Calculated properties

formula, space group, theory, elastic constant C44 [GPa], Poisson's ratio (Hill average), longitudinal speed of sound in a polycrystal [km/s], transverse speed of sound in a polycrystal [km/s], elastic Debye temperature [K]
Cd4Zn2S5Te, P3m1, PET-MAD-S 1.6+D3(BJ) (machine-learned potential), 15.44, 0.364, 4.153, 1.919, 221.8
MnFePtCo, P4mm, MACE-MPA-0 (machine-learned potential), 117.0, 0.344, 4.845, 2.364, 334.2
tetragonal ordered Hf0.25Zr0.75N, No. 123, SevenNet-l3i5 (machine-learned potential), 96.74, 0.290, 6.865, 3.733, 539.8
trigonal Al3IrNiRu, No. 156, MACE-MPA-0 (machine-learned potential), 75.76, 0.310, 6.016, 3.157, 444.9